DFT results

| formula | symmetry | functional | conduction-band effective mass [m₀] |
|---|---|---|---|
| Ca4ZnS5 | R-3m | r²SCAN | 0.49 |